Calculated properties

We ran r2SCAN on YPd4Zn3 [R-3m] and found that its reflectivity (450 nm) is 45 %, its reflectivity (550 nm) is 53 %, its reflectivity (633 nm) is 66 % and its reflectivity (650 nm) is 68 %. When Ca2Fe2Co3C4 [Fmmm] is calculated with r2SCAN, the reflectivity (450 nm) is 47 %, the reflectivity (550 nm) is 49 %, the reflectivity (633 nm) is 53 % and the reflectivity (650 nm) is 53 %. When L12 Ni3Pt is calculated with r2SCAN, the reflectivity (450 nm) is 68 %, the reflectivity (550 nm) is 70 %, the reflectivity (633 nm) is 70 % and the reflectivity (650 nm) is 70 %. We ran r2SCAN on VRu2Zn [Fm-3m] and found that its reflectivity (450 nm) is 72 %, its reflectivity (550 nm) is 66 %, its reflectivity (633 nm) is 65 % and its reflectivity (650 nm) is 65 %. When La3Cu2In7 [Cmmm] is calculated with r2SCAN, the reflectivity (450 nm) is 51 %, the reflectivity (550 nm) is 56 %, the reflectivity (633 nm) is 58 % and the reflectivity (650 nm) is 58 %. When Fr2NaI [P4/mmm] is calculated with r2SCAN+rVV10, the reflectivity (450 nm) is 10 %, the reflectivity (550 nm) is 31 %, the reflectivity (633 nm) is 45 % and the reflectivity (650 nm) is 48 %. When Ba2Ga4Al [P21/m] is calculated with r2SCAN, the reflectivity (450 nm) is 62 %, the reflectivity (550 nm) is 61 %, the reflectivity (633 nm) is 60 % and the reflectivity (650 nm) is 59 %. We ran r2SCAN on Ti3Al2O [P4132] and found that its reflectivity (450 nm) is 51 %, its reflectivity (550 nm) is 52 %, its reflectivity (633 nm) is 52 % and its reflectivity (650 nm) is 53 %.